Simulation summary

Q: What does DFT (r2SCAN) give for Co$_4$Ru$_3$ [I4/mmm, tetragonal]?
A: The shear modulus is 103 GPa and the E is 265 GPa.

Task: estimate the DFT (r2SCAN) result for YSc2O4 [Cmcm].
Answer: shear modulus 102 GPa and E 257 GPa